{"compound": "MgNi4O8", "space_group": "#166", "system": "temperature: 600, mass of: Mg, mass: 87.6", "method": "Boltzmann equation in r2SCAN+U, with Mg's mass set to 87.6", "mean width of the phonons, as a share of their frequency, at 600 K by the Boltzmann equation in r2SCAN+U, with one element's mass changed [%]": 1.69, "share of the lattice thermal conductivity that is tunnelling between modes at 600 K by the Boltzmann equation in r2SCAN+U, with one element's mass changed [%]": 5.73, "share of the heat-carrying phonons' scattering that is by four-phonon collisions at 600 K by the Boltzmann equation in r2SCAN+U, with one element's mass changed [%]": 8.7, "free path beyond which half of the heat is carried at 600 K by the Boltzmann equation in r2SCAN+U, with one element's mass changed [nm]": 18.0}
{"compound": "Ni2GeO4", "space_group": "Fd-3m", "system": "temperature: 600, mass of: Ge, mass: 180.9", "method": "Boltzmann equation in r2SCAN+U, with Ge's mass set to 180.9", "mean width of the phonons, as a share of their frequency, at 600 K by the Boltzmann equation in r2SCAN+U, with one element's mass changed [%]": 2.24, "share of the lattice thermal conductivity that is tunnelling between modes at 600 K by the Boltzmann equation in r2SCAN+U, with one element's mass changed [%]": 3.98, "share of the heat-carrying phonons' scattering that is by four-phonon collisions at 600 K by the Boltzmann equation in r2SCAN+U, with one element's mass changed [%]": 6.8, "free path beyond which half of the heat is carried at 600 K by the Boltzmann equation in r2SCAN+U, with one element's mass changed [nm]": 101.1}